Compound  Symmetry  Method  Result
BiI3  P-31m  r²SCAN+rVV10  Bi–I nearest-neighbor distance 3.09 Å
Ca2NiSi2  C2/m  r²SCAN  elastic tensor component C46 -3.9 GPa